DFT (r2SCAN) run on Zr4Zn2O (zirconium zinc oxide) in C2/m finished: energy of formation = -1.02 eV/atom
DFT (r2SCAN) run on K2BaZn2O4 (potassium barium zinc oxide) in C2/m finished: energy of formation = -1.78 eV/atom
DFT (r2SCAN) run on RbBe4B3O9 in Pnma finished: energy of formation = -2.77 eV/atom
DFT (r2SCAN) run on Y3Mg3Pd2Al in P-62m finished: energy of formation = -0.52 eV/atom
DFT (r2SCAN) run on Ba6RhZn2 in P21/c finished: energy of formation = -0.16 eV/atom
DFT (r2SCAN) run on copper germanide (Cu3Ge) in P6_3/mmc finished: energy of formation = 0.02 eV/atom
DFT (r2SCAN) run on NdCoGe2 in Cmcm finished: energy of formation = -0.64 eV/atom
r²SCAN+U run on U2KFr2Si4O14 in Cmmm finished: energy of formation = -3.11 eV/atom
DFT (r2SCAN) run on Sr2GeN2 in Cmce finished: energy of formation = -0.81 eV/atom
DFT (r2SCAN) run on Na3Mg2H7 (sodium magnesium hydride) in I4/mmm finished: energy of formation = -0.28 eV/atom
r²SCAN+rVV10 run on Cs6SrBr8 in R-3 finished: energy of formation = -2.10 eV/atom
DFT (r2SCAN) run on Sr-Pt-Ga-Al compound Sr2Pt2GaAl in Ibam finished: energy of formation = -0.90 eV/atom
r²SCAN+rVV10 run on Pa2Br8Cl in C2/m finished: energy of formation = -1.67 eV/atom
r²SCAN+rVV10 run on BiTeAt in P3m1 finished: energy of formation = -0.34 eV/atom
DFT (r2SCAN) run on Ba-Mg-Ag-Sn compound Ba2MgAg4Sn3 in P-4m2 finished: energy of formation = -0.40 eV/atom
r²SCAN+rVV10 run on RbYbFeSe3 in Cmcm finished: energy of formation = -1.39 eV/atom